Simulation summary

At the GW (G₀W₀@PBE) level, 3C-SiC (F-43m) (-1% biaxial strain in the (111) plane) shows a calculated E_g of 2.17 eV. Measurements on unstrained SiC (β, sphalerite, F-43m) find a band gap of 2.3 eV (298 K).